When SnGe₃O₈ in #12 is calculated with DFT (LDA), the hole eff. mass (directional harmonic avg.) is 1.376 m0.
We ran DFT (PBEsol) on Mg₂NiS₄ in #74 and found that its formation energy from the elements is -0.76 eV atom⁻¹.